DFT results

bixbyite In₂O₃ in Ia3̄, defect pair of F at an interstitial site and F at an interstitial site, charge -1, spin 1/2, about C1 symmetry, nucleus: In with 6 O at 2.12 to 2.26 Å, 2.26 Å from the atom with the most spin | HSE | e²Qq/h of ¹¹⁵In: 115 MHz | asymmetry parameter η: 0.68 | spin density integrated over the atom's Voronoi cell: -0.003 electrons | Ns↑ − Ns↓ in the atom's PAW sphere: -0.003 electrons | atomic p spin population ρp (PAW sphere): -0.004 electrons
GaInO₄Zn in P2/m, defect pair of a Zn antisite on the Ga site and Mg replacing Zn, Ga and Zn ordered in rows, charge 0, spin 1/2, about C1 symmetry, nucleus: In with 6 O at 2.16 to 2.21 Å, 4.61 Å from the atom with the most spin | r2SCAN on HSE06 geometries | e²Qq/h of ¹¹⁵In: 138 MHz | spin density integrated over the atom's Voronoi cell: 0.000 electrons